Compound; Space group; Theory; Result
monoclinic CsInSe2; C2/c, no. 15; r2SCAN+rVV10 shifted to the HSE06 gap; "long-wavelength index of refraction 2.20; ion-clamped dielectric constant 4.84; n(589 nm) 2.34; Δn (long-wavelength limit) 0.009; birefringence Δn at 589 nm 0.032; energy at which direct absorption first reaches 1 per micrometre 2.77 eV"
trigonal Ni4B2S6O25; P-3, no. 147; r2SCAN+U shifted to the HSE06 gap; "long-wavelength index of refraction 1.67; ion-clamped dielectric constant 2.79; n(589 nm) 1.69; Δn (long-wavelength limit) 0.030; birefringence Δn at 589 nm 0.031; Abbe number (νd) 66"
RbNpO2(CO3); Pmn21; r2SCAN shifted to the HSE06 gap; "long-wavelength index of refraction 1.62; ion-clamped dielectric constant 2.62; n(589 nm) 1.63; Δn (long-wavelength limit) 0.133; birefringence Δn at 589 nm 0.137; Abbe number (νd) 60"
monoclinic BaSiS3; C2/c, no. 15; r2SCAN+rVV10 shifted to the HSE06 gap; "long-wavelength index of refraction 2.05; ion-clamped dielectric constant 4.20; n(589 nm) 2.12; Δn (long-wavelength limit) 0.075; birefringence Δn at 589 nm 0.087; Abbe number (νd) 21"
trigonal Rb2Sc2In2O7; P-31m, no. 162; r2SCAN shifted to the HSE06 gap; "long-wavelength index of refraction 1.89; ion-clamped dielectric constant 3.59; n(589 nm) 1.94; Δn (long-wavelength limit) 0.053; birefringence Δn at 589 nm 0.061; Abbe number (νd) 29"
Nd2B8O15; P2/c; r2SCAN shifted to the HSE06 gap; "long-wavelength index of refraction 1.79; ion-clamped dielectric constant 3.19; n(589 nm) 1.80; Δn (long-wavelength limit) 0.008; birefringence Δn at 589 nm 0.008; Abbe number (νd) 76"
LiRhP4O12; C2/c; r2SCAN shifted to the HSE06 gap; "long-wavelength index of refraction 1.71; ion-clamped dielectric constant 2.93; n(589 nm) 1.74; Δn (long-wavelength limit) 0.052; birefringence Δn at 589 nm 0.061; Abbe number (νd) 40"
Sr2SiTe2Se2; P21/m; r2SCAN+rVV10 shifted to the HSE06 gap; "long-wavelength index of refraction 2.52; ion-clamped dielectric constant 6.33; n(589 nm) 2.73; Δn (long-wavelength limit) 0.159; birefringence Δn at 589 nm 0.248; energy at which direct absorption first reaches 1 per micrometre 2.65 eV"